Simulation summary

Sr5In5Sn in P-6m2, 119Sn Mössbauer resonance by r2SCAN → Sn Mössbauer isomer shift with respect to CaSnO3 or SnO2 2.00 mm/s
PbSnH2Cl8 in C2/m, 119Sn Mössbauer spectrum by r²SCAN+rVV10 → Sn Mössbauer isomer shift with respect to CaSnO3 or SnO2 0.70 mm/s, Mössbauer quadrupole splitting of tin 0.68 mm/s, electric field gradient Vzz at Sn -8.21 ×10²¹ V/m², asymmetry parameter η of the Sn EFG tensor 0.04
CH3NH3SnBr3 in Pm, 119Sn Mössbauer resonance by r²SCAN+rVV10 → Sn Mössbauer isomer shift with respect to CaSnO3 or SnO2 3.91 mm/s, Mössbauer quadrupole splitting of tin 0.28 mm/s, electric field gradient Vzz at Sn -3.28 ×10²¹ V/m², asymmetry parameter η of the Sn EFG tensor 0.32
SnBi2Se in P21/m, 119Sn Mössbauer spectrum by r²SCAN+rVV10 → Sn Mössbauer isomer shift with respect to CaSnO3 or SnO2 3.38 mm/s, Mössbauer quadrupole splitting of tin 1.19 mm/s, electric field gradient Vzz at Sn -14.3 ×10²¹ V/m², asymmetry parameter η of the Sn EFG tensor 0.04
SrIrZnSn in R3m, 119Sn Mössbauer resonance by r2SCAN → Sn Mössbauer isomer shift with respect to CaSnO3 or SnO2 1.79 mm/s, Mössbauer quadrupole splitting of tin -0.20 mm/s, electric field gradient Vzz at Sn 2.45 ×10²¹ V/m², asymmetry parameter η of the Sn EFG tensor 0.00
Ca2In9Sn in P4/mmm, 119Sn Mössbauer resonance by r2SCAN → Sn Mössbauer isomer shift with respect to CaSnO3 or SnO2 2.94 mm/s, Mössbauer quadrupole splitting of tin -0.41 mm/s, electric field gradient Vzz at Sn 4.94 ×10²¹ V/m², asymmetry parameter η of the Sn EFG tensor 0.00
Au4Sn3 in I-43d, 119Sn Mössbauer resonance by r2SCAN → Sn Mössbauer isomer shift with respect to CaSnO3 or SnO2 2.44 mm/s, Mössbauer quadrupole splitting of tin -0.08 mm/s, electric field gradient Vzz at Sn 0.97 ×10²¹ V/m², asymmetry parameter η of the Sn EFG tensor 0.00
LaSn2Sb in P4/mmm, 119Sn Mössbauer resonance by r²SCAN+rVV10 → Sn Mössbauer isomer shift with respect to CaSnO3 or SnO2 2.56 mm/s, Mössbauer quadrupole splitting of tin -1.33 mm/s, electric field gradient Vzz at Sn 15.8 ×10²¹ V/m², asymmetry parameter η of the Sn EFG tensor 0.30
AuCu3-type YSn3 in Pm-3m, 119Sn Mössbauer resonance by r2SCAN → Sn Mössbauer isomer shift with respect to CaSnO3 or SnO2 2.48 mm/s, Mössbauer quadrupole splitting of tin -1.31 mm/s, electric field gradient Vzz at Sn 15.8 ×10²¹ V/m², asymmetry parameter η of the Sn EFG tensor 0.00
MnPd4Sn in C2/m, 119Sn Mössbauer resonance by r2SCAN → Sn Mössbauer isomer shift with respect to CaSnO3 or SnO2 1.42 mm/s, Mössbauer quadrupole splitting of tin 0.32 mm/s, electric field gradient Vzz at Sn -3.48 ×10²¹ V/m², asymmetry parameter η of the Sn EFG tensor 0.78
Cs3Sn4Br12 in Im-3m, 119Sn Mössbauer resonance by r²SCAN+rVV10 → Sn Mössbauer isomer shift with respect to CaSnO3 or SnO2 3.62 mm/s, Mössbauer quadrupole splitting of tin -0.10 mm/s, electric field gradient Vzz at Sn 1.25 ×10²¹ V/m², asymmetry parameter η of the Sn EFG tensor 0.00
CaSn2F11 in Ibam, 119Sn Mössbauer resonance by r2SCAN → Sn Mössbauer isomer shift with respect to CaSnO3 or SnO2 -0.29 mm/s, Mössbauer quadrupole splitting of tin -1.57 mm/s, electric field gradient Vzz at Sn 18.8 ×10²¹ V/m², asymmetry parameter η of the Sn EFG tensor 0.16
SrSnIrO6 in P-31c, 119Sn Mössbauer spectrum by r2SCAN → Sn Mössbauer isomer shift with respect to CaSnO3 or SnO2 0.35 mm/s, Mössbauer quadrupole splitting of tin -0.47 mm/s, electric field gradient Vzz at Sn 5.65 ×10²¹ V/m², asymmetry parameter η of the Sn EFG tensor 0.05
Ba7SnBi2O2 in I4/mmm, 119Sn Mössbauer resonance by r²SCAN+rVV10 → Sn Mössbauer isomer shift with respect to CaSnO3 or SnO2 1.81 mm/s, Mössbauer quadrupole splitting of tin 0.05 mm/s, electric field gradient Vzz at Sn -0.59 ×10²¹ V/m², asymmetry parameter η of the Sn EFG tensor 0.00
SnHBr3 in P21/c, 119Sn Mössbauer resonance by r²SCAN+rVV10 → Sn Mössbauer isomer shift with respect to CaSnO3 or SnO2 3.95 mm/s, Mössbauer quadrupole splitting of tin 0.70 mm/s, electric field gradient Vzz at Sn -8.25 ×10²¹ V/m², asymmetry parameter η of the Sn EFG tensor 0.40
SrSnSeS in Pmm2, 119Sn Mössbauer resonance by r²SCAN+rVV10 → Sn Mössbauer isomer shift with respect to CaSnO3 or SnO2 3.59 mm/s, Mössbauer quadrupole splitting of tin 0.15 mm/s, electric field gradient Vzz at Sn -1.79 ×10²¹ V/m², asymmetry parameter η of the Sn EFG tensor 0.00
Y3RuAl3Sn2 in P-62m, 119Sn Mössbauer resonance by r2SCAN → Sn Mössbauer isomer shift with respect to CaSnO3 or SnO2 1.78 mm/s, Mössbauer quadrupole splitting of tin 1.03 mm/s, electric field gradient Vzz at Sn -12.5 ×10²¹ V/m², asymmetry parameter η of the Sn EFG tensor 0.00
RbCdSnBr5 in C2/c, 119Sn Mössbauer resonance by r²SCAN+rVV10 → Sn Mössbauer isomer shift with respect to CaSnO3 or SnO2 4.22 mm/s, Mössbauer quadrupole splitting of tin 0.72 mm/s, electric field gradient Vzz at Sn -8.70 ×10²¹ V/m², asymmetry parameter η of the Sn EFG tensor 0.08
PtSnSb in P2/m, 119Sn Mössbauer resonance by r2SCAN → Sn Mössbauer isomer shift with respect to CaSnO3 or SnO2 2.18 mm/s, Mössbauer quadrupole splitting of tin 0.71 mm/s, electric field gradient Vzz at Sn -8.60 ×10²¹ V/m², asymmetry parameter η of the Sn EFG tensor 0.07
Rh2FeSn in I4/mmm, 119Sn Mössbauer resonance by r2SCAN → Sn Mössbauer isomer shift with respect to CaSnO3 or SnO2 1.27 mm/s, Mössbauer quadrupole splitting of tin 0.23 mm/s, electric field gradient Vzz at Sn -2.82 ×10²¹ V/m², asymmetry parameter η of the Sn EFG tensor 0.00
La6Ag5Sn in Immm, 119Sn Mössbauer spectrum by r2SCAN → Sn Mössbauer isomer shift with respect to CaSnO3 or SnO2 1.95 mm/s, Mössbauer quadrupole splitting of tin -0.17 mm/s, electric field gradient Vzz at Sn 1.80 ×10²¹ V/m², asymmetry parameter η of the Sn EFG tensor 0.91
CaGaSn2 in P4/mmm, 119Sn Mössbauer resonance by r2SCAN → Sn Mössbauer isomer shift with respect to CaSnO3 or SnO2 2.39 mm/s, Mössbauer quadrupole splitting of tin -1.05 mm/s, electric field gradient Vzz at Sn 11.9 ×10²¹ V/m², asymmetry parameter η of the Sn EFG tensor 0.64
Y12Fe6Sn in Im-3, 119Sn Mössbauer resonance by r2SCAN → Sn Mössbauer isomer shift with respect to CaSnO3 or SnO2 1.65 mm/s, Mössbauer quadrupole splitting of tin 0.00 mm/s
Ba8Ga2Sn in C2/m, 119Sn Mössbauer resonance by r2SCAN → Sn Mössbauer isomer shift with respect to CaSnO3 or SnO2 2.00 mm/s, Mössbauer quadrupole splitting of tin -0.77 mm/s, electric field gradient Vzz at Sn 8.24 ×10²¹ V/m², asymmetry parameter η of the Sn EFG tensor 0.92
MnCoIrSn in F-43m, 119Sn Mössbauer resonance by r2SCAN → Sn Mössbauer isomer shift with respect to CaSnO3 or SnO2 1.12 mm/s, Mössbauer quadrupole splitting of tin 0.00 mm/s
Y2AlSn in P21/m, 119Sn Mössbauer resonance by r2SCAN → Sn Mössbauer isomer shift with respect to CaSnO3 or SnO2 1.76 mm/s, Mössbauer quadrupole splitting of tin 0.39 mm/s, electric field gradient Vzz at Sn -4.50 ×10²¹ V/m², asymmetry parameter η of the Sn EFG tensor 0.45
SrSnO3 in Cmcm, 119Sn Mössbauer resonance by r2SCAN → Sn Mössbauer isomer shift with respect to CaSnO3 or SnO2 0.22 mm/s, Mössbauer quadrupole splitting of tin -0.58 mm/s, electric field gradient Vzz at Sn 6.77 ×10²¹ V/m², asymmetry parameter η of the Sn EFG tensor 0.42
La3RhPdPtSn3 in P-6, 119Sn Mössbauer resonance by r2SCAN → Sn Mössbauer isomer shift with respect to CaSnO3 or SnO2 1.79 mm/s, Mössbauer quadrupole splitting of tin -0.94 mm/s, electric field gradient Vzz at Sn 9.94 ×10²¹ V/m², asymmetry parameter η of the Sn EFG tensor 0.96
BaSr2SnS4 in Imma, 119Sn Mössbauer resonance by r²SCAN+rVV10 → Sn Mössbauer isomer shift with respect to CaSnO3 or SnO2 4.07 mm/s, Mössbauer quadrupole splitting of tin 0.06 mm/s, electric field gradient Vzz at Sn -0.70 ×10²¹ V/m², asymmetry parameter η of the Sn EFG tensor 0.09
La4SnSiTe2 in P2/m, 119Sn Mössbauer spectrum by r²SCAN+rVV10 → Sn Mössbauer isomer shift with respect to CaSnO3 or SnO2 2.02 mm/s, Mössbauer quadrupole splitting of tin -0.22 mm/s, electric field gradient Vzz at Sn 2.32 ×10²¹ V/m², asymmetry parameter η of the Sn EFG tensor 0.92
Mg8Pt2Sn in C2/m, 119Sn Mössbauer spectrum by r2SCAN → Sn Mössbauer isomer shift with respect to CaSnO3 or SnO2 2.00 mm/s, Mössbauer quadrupole splitting of tin -0.52 mm/s, electric field gradient Vzz at Sn 6.14 ×10²¹ V/m², asymmetry parameter η of the Sn EFG tensor 0.30
KSnSb in P63mc, 119Sn Mössbauer resonance by r²SCAN+rVV10 → Sn Mössbauer isomer shift with respect to CaSnO3 or SnO2 2.40 mm/s, Mössbauer quadrupole splitting of tin 1.14 mm/s, electric field gradient Vzz at Sn -13.8 ×10²¹ V/m², asymmetry parameter η of the Sn EFG tensor 0.00